Simulation summary

[harmonic transition-state theory on optB88-vdW//rev-vdW-DF2] *CH3N(CH)CH2 → *CH3NCH2 + *CH on the Al-terminated (10-11) facet of Ni2Al3 (remark: the same calculation in rev-vdW-DF2 missed its lab check on barriers): log10 k_fwd (s⁻¹) at 200 °C = 4.3, log10 k_fwd (s⁻¹) at 300 °C = 6.0, log10 k_fwd (s⁻¹) at 400 °C = 7.2, log10(k_rev/s⁻¹) at 300 °C, per site at unit coverages = -8.0
[HISS + one-dimensional multiphonon theory with HSE06 coupling] anatase TiO2, point defect N_O, total magnetization (μB): 1 for q = +2, 0 for q = +1, metastable minimum for q = +1 (remark: one charge is never the lowest (negative U); it has rearranged away from the named sites; a lower electronic state was found; one vibration describes it poorly; other routes probably dominate; depends on where the coupling is taken; such values missed their lab check badly, and real capture can be far faster): σn (direct multiphonon, 300 K, q = +2) = 6.2e-17 cm²
[DD-r2SCAN] 4H-SiC, V_Si–H_i pair, Si(k) site, total magnetization 1 μ_B (q = -2) and 0 μ_B (q = -3) (remark: such barriers missed their lab check, and real ones can be far lower): classical barrier for electron capture at charge state -2 (configuration-coordinate diagram) = 0.04 eV, Marcus activation energy for electron capture by the defect in charge state -2 = 0.05 eV
[binary-encounter-Bethe (BEB) theory on G0W0 levels//ωB97X-D3(BJ)] gaseous ZrCp2Cl2, name: dichlorobis(cyclopentadienyl)zirconium (remark: not checked against measurements): k_ion (Maxwellian electrons, kBT = 2 eV) = 1.2e-15 m³/s, k_ion (Maxwellian electrons, kBT = 3 eV) = 9.1e-15 m³/s, k_ion (Maxwellian electrons, kBT = 5 eV) = 5.5e-14 m³/s, k_ion (Maxwellian electrons, kBT = 10 eV) = 2.6e-13 m³/s
[r2SCAN + one-dimensional multiphonon theory with HSE06 coupling] monoclinic HfO2 (space group P21/c, #14), Ba_Hf–V_O pair, O sublattice position coordinated by 3 Hf atoms, mean separation 2.08 Å, total spin magnetization 0 μB (charge state 0), 1 μB (charge state -1) (remark: such values missed their lab check badly, and real capture can be far faster): σn (direct multiphonon, 300 K, q = 0) = 8.2e-16 cm²
[LAK on r2SCAN geometries] amorphous In-Ga-Zn-O (In:Ga:Zn = 1:2:1), O atom (bonded to 1 In and 3 Ga; 4.00 Å from the defect) at interstitial H (charge -1; as H on metal; nearest metals Zn at 1.6 Å, Zn at 1.8 Å, Zn at 2.9 Å, In at 3.3 Å and Ga at 3.5 Å) (remark: such values missed their lab check; a learned potential made the glass; usually not the lowest form at this charge; includes a lasting rearrangement of the glass): C_Q (e²qQ/h) of ¹⁷O = 3.86 MHz
[rev-vdW-DF2] α-cristobalite SiO2(101) with a single-silanol density of 4.9 nm⁻², band of the wag of OH2 bonded to Mg (mixed with the rock of OH2 bonded to Mg; skeletal bend at Si bonded to four O; one mode per cell) at the reacting site before the step Mg-O-H* + Hf(NMe2)4 → Mg-O-Hf(NMe2)3* + HNMe2 (earlier: MgCp2 binds at O-H and loses Cp as CpH, then H2O replaces the grafted group's Cp with OH, releasing CpH), supercell cross-section 1.6 nm² (remark: such values missed their lab check in r2SCAN+rVV10; other bonds also changed, which the equation doesn't show): wave number (harmonic) = 843 1/cm
[HSE06 on r2SCAN+rVV10 geometries] 16-formula-unit cell of α-PbO2-phase TiO2 containing 1 In and 1 V in place of Ti atoms, lowest-energy configuration found, zero stress, space group P1 (remark: not checked against measurements; the α-PbO2-type cell's phonons weren't tested): computed bandgap = 3.58 eV
[PBEsol ΔSCF on r2SCAN+rVV10 geometries] (2×2)-O_fcc/Ir(111) at θ_O = 0.25, Al atom (bonded to 3 N, and to O of the surface) of intact adsorbed Al(NMe2)3, coverage 0.98 × 10¹⁴ cm⁻² (remark: its lab check passed, but had no case like this; its calibration, in a metal, may not carry over): Al 2p3/2 binding energy (referenced to the Fermi level, calibrated to one measured line) = 73.12 eV
[PBE0-D3(BJ)//ωB97X-D3(BJ)] the gas-phase silylation Ir(cod)Cp + SiH4 → Ir(SiH3)(cod) + CpH, cod: 1,5-cyclooctadiene (remark: not checked against measurements; a lower saddle may exist): H(TS) − ΣH(isolated starting reactants) at 298 K for step 2 of 2 on the singlet path = 103.5 kJ/mol
[TASK] interstitial H near SiO2 on Si-strained Si0.75Ge0.25(110), 0.3 Å deep in Si0.75Ge0.25 from interface 1, bonded to 2 Si in the +1 charge state and to 1 Si in the -1 state (remark: one site in one model; the same calculation in HSE06 missed its lab check): defect transition level (+1/-1) above EV of Si0.75Ge0.25 = 0.32 eV
[RPBE//r2SCAN+rVV10] initially bare ZrN(100), after adsorbing 1.2 O per nm², reaction O(g) → O(surface), 0.84 nm² cell (remark: not checked against measurements; a rebuilt layer, which a real surface needn't reach): integral reaction energy at this coverage, averaged from zero coverage = -6.11 eV
[optB88-vdW//rev-vdW-DF2] reaction Ru(CH2CHCH2)2(cod)* + O* → Ru(cyclo[CCH2CH2CHCHCH2CH2CH])(CH2CHCH2)2* + OH* on Ru(0001) precovered with 7.5 O per nm², 1.59 nm² cell, cod: 1,5-cyclooctadiene (remark: the same calculation in rev-vdW-DF2 missed its lab check on clean surfaces' barriers; the barrier may be too high, as the path starts above the reactants' lowest state; the clean surface's cell may differ in width): transition-state destabilization relative to the clean surface, both energies referenced to the gas (positive = less stable) = 1.12 eV
[RPBE//r2SCAN+rVV10] otherwise H-covered Si(110), reaction PH2* + H* → PH* + H2(g) (elimination from an adsorbed fragment; the group's H leaves with the other site's H) at two bonded surface atoms (Ge-PH2 and Ge-H), 1.25 nm² cell (remark: not checked against measurements): E_rxn to the separated products, at the best site found = 1.28 eV
[HISS] GaP, point defect V_P, total magnetic moment 0 μB for q = +1 and 1 μB for q = 0 (remark: one charge is never the lowest (negative U); one vibration describes it poorly; such barriers missed their lab check, and real ones can be far lower): Marcus activation energy for electron capture by the defect in charge state +1 = 0.12 eV
[HSE06] sapphire (Al2O3), Cl_O–Si_Al pair, lowest-energy configuration for each charge state (remark: not checked against measurements): acceptor ionization energy (0/−) = 7.24 eV, dε(0/-1)/dP, referenced to the VBM = 22 meV/GPa, d[EC − ε(0/-1)]/dP = 29 meV/GPa